Computed values

DFT-r2SCAN gives tetragonal AgRhSc$_{2}$ (space group P4/mmm, no. 123) a bulk modulus K of 110 GPa.